First-principles data

Crystal, Symmetry, Case, Method, Remark, Result
Sc₈C₂BiPb₃, Amm2, -, r2SCAN, -, density of states N(E) averaged over approximately EF ± 0.4 eV 0.499 states/eV per atom; enthalpy of mixing ΔH_mix from the I4/mmm end members Sc₄CPb₂ and Sc₄CBi₂ -4.853 meV per atom
RhIrY₂, P4/mmm, -, AM05, -, density of states N(E) averaged over approximately EF ± 0.4 eV 0.430 states/eV per atom
MoTiSiC₃, P3m1, -, r2SCAN-L, -, density of states N(E) averaged over approximately EF ± 0.4 eV 0.248 states/eV per atom
SnPd₂Sc₂, P4/mbm, -, rVV10, -, density of states N(E) averaged over approximately EF ± 0.4 eV 0.534 states/eV per atom
PtTe, R3̄m, "Mg_Pt defect, 7.14% Mg", rVV10, -, density of states N(E) averaged over approximately EF ± 0.4 eV 0.539 states/eV per atom
W₃NbS₃Se₅, Pm, "P_S defect (site 2 of 3), 1 in 6", HSE06, -, density of states N(E) averaged over approximately EF ± 0.4 eV 0.277 states/eV per atom
B₃N₂As, P3m1, "Te_As defect (site 2 of 2), 1 in 8", GFN1-xTB (tight binding), -, density of states N(E) averaged over approximately EF ± 0.4 eV 0.182 states/eV per atom
TaW6Mo, P4/mmm, "neutral W-on-Mo antisite, 32-atom cell", PBEsol, -, density of states N(E) averaged over approximately EF ± 0.4 eV 0.420 states/eV per atom
PdSrP, P2₁3, "Ag_Pd defect, 1 in 8", PBEsol, -, density of states N(E) averaged over approximately EF ± 0.4 eV 0.365 states/eV per atom
W₃Nb₅, P4/mmm, -, r2SCAN, -, density of states N(E) averaged over approximately EF ± 0.4 eV 0.895 states/eV per atom
SnPd₆Te₂, P31m, "Br_Te defect, 1 in 12", r2SCAN-L, -, density of states N(E) averaged over approximately EF ± 0.4 eV 0.439 states/eV per atom
Sn₇CdO₈, Pmm2, "Hᵢ⁰ defect, 32-atom cell", rVV10, -, density of states N(E) averaged over approximately EF ± 0.4 eV 0.109 states/eV per atom
Al₃Ga₄CuLa₂, P4̄m2, "v_La⁰ defect, 30-atom cell", r2SCAN, "doubtful: the average over energy may be far from the value at the Fermi level itself, and can even change the other way", density of states N(E) averaged over approximately EF ± 0.4 eV 0.299 states/eV per atom
Pb₃AgLa₅, P6₃/mcm, "Ba_La defect (14-fold site), 1 in 20", HSE06, -, density of states N(E) averaged over approximately EF ± 0.4 eV 0.701 states/eV per atom
Ti2Cu3Al, P63/mmc, -, LDA, -, density of states N(E) averaged over approximately EF ± 0.4 eV 0.990 states/eV per atom; spin polarization near the Fermi level 17.84 %; largest local spin magnetic moment μ_spin 1.044 μB
Rb2Mo3As3, P-6m2, -, HSE06, -, density of states N(E) averaged over approximately EF ± 0.4 eV 0.316 states/eV per atom